Simulation summary

According to r²SCAN, GaSbTeO6 (space group P312) has a hole mass (harmonic mean over directions) of 0.785 m_e. According to GGA-PBEsol, CsNaCdS2 (space group I-4m2) has a hole mass (harmonic mean over directions) of 0.683 m_e, a shear modulus (Hill average) of 12.97 GPa, a Young's modulus (Hill average) of 33.00 GPa, an elastic constant C11 of 54.99 GPa and an elastic constant C12 of 13.45 GPa. According to LDA, Cs2PbSeSO8 (space group R3m, no. 160) has a hole mass (harmonic mean over directions) of 2.755 m_e. According to r2SCAN+rVV10, Sn3PbCl4I4 (space group P1) (remark: doubtful) has a hole mass (harmonic mean over directions) of 1.922 m_e. At the GGA-PBEsol level, Sc4In3GaO12 (space group P-1, no. 2) (remark: doubtful) shows a hole mass (harmonic mean over directions) of 1.891 m_e. According to GGA-PBEsol, ScInS2 (space group P63/mmc, no. 194) (remark: doubtful: the gap is so narrow that the bands may be inverted) has a hole mass (harmonic mean over directions) of 0.257 m_e. According to r2SCAN+SOC, K2CdGeS4 (space group I-4, no. 82) has a hole mass (harmonic mean over directions) of 1.002 m_e. According to r²SCAN, LiBiTi2O6 (space group Pmm2) (remark: doubtful) has a hole mass (harmonic mean over directions) of 1.357 m_e. According to r²SCAN, HgBe2SSe2 (space group P3m1, no. 156) has a hole mass (harmonic mean over directions) of 0.385 m_e. According to GGA-PBEsol, Gd3KNa2S6 (space group C2/m, no. 12) has a hole mass (harmonic mean over directions) of 0.489 m_e, a shear modulus (Hill average) of 28.37 GPa, a Young's modulus (Hill average) of 70.49 GPa, a largest spin moment on one atom of 6.922 μB, a Poisson's ratio (Hill average) of 0.242 and a longitudinal speed of sound in a polycrystal of 4.371 km/s. According to r²SCAN, LaAlSe2 (space group P21, no. 4) has a hole mass (harmonic mean over directions) of 0.386 m_e. According to r²SCAN, Cs2Pb2Cl5Br (space group Amm2, no. 38) has a hole mass (harmonic mean over directions) of 0.272 m_e.